Computed values

alpha-cristobalite SiO2 (101) surface carrying 4.9 × 10¹⁴ single silanols/cm², band of the O-H stretch of weakly hydrogen-bonded OH bonded to Si (the lower in wavenumber of 2 such; 2 modes per cell) at the reacting site before the step O-H* + SiMe3(OEt) → O-SiMe2(OEt)* + CH4, 1.6 nm² supercell by r2SCAN+rVV10 (remark: not checked against measurements) -> IR band intensity per simulation cell (electric field along the surface normal) 36 km/mol
7.6×10²⁰ cm⁻³ Be-doped SiC (polytype 3C, F-43m, Si-site dopant fraction 1.56%), neutral dopants in a periodic supercell, lattice constants fixed at the undoped r2SCAN values, 3m site symmetry, without SOC by TASK on r2SCAN geometries (remark: not checked against measurements; another form is close in energy, and other methods may prefer it; its carriers are neither clearly free nor bound; the valence band edge is ill-defined) -> calculated ⟨EIB⟩ − EV of the lowest minority-spin gap impurity band 0.06 eV, calculated E_min(IB, minority spin) − E_VBM for the lowest in-gap impurity band -0.05 eV, calculated maximum energy of the lowest minority-spin defect band in the gap above the valence band edge 0.17 eV, degree of occupation of the lowest minority-spin impurity band in the forbidden gap 49 %, fraction on Be of the lowest minority-spin impurity band in the gap 5 %, contribution of the neighbors of Be to the lowest minority-spin impurity band in the gap 22 %
Ni3Al in Pm-3m, P at a vacancy trap on the Al sublattice, P coordinated by 12 Ni by r2SCAN meta-GGA (remark: not checked against measurements; run without spin, though r2SCAN would give the crystal moments) -> interstitial P–vacancy binding energy without zero-point correction (positive = attractive) 3.76 eV, binding energy Eb between the vacancy and the P interstitial (zero-point vibrations included, positive if binding is favourable) 3.82 eV
amorphous Si4O5N2, reaction Si-N + HBr → Si-Br + H-N of one molecule with one Si-N bond, at one 1.73 Å bond picked as typical, with the attacked Si bonded to 2 O and 2 N, and the leaving N to 3 Si at angles of 107° and 129° to the bond, in the product by r2SCAN+rVV10 (remark: a learned potential made the glass; the attacked bond doesn't fully break) -> Bader effective charge of the Si being attacked 3.11 e, Bader charge on the leaving N atom -2.08 e, AIM charge on the bromine atom from the reactant molecule -0.67 e, QTAIM charge of the transferred H atom 0.50 e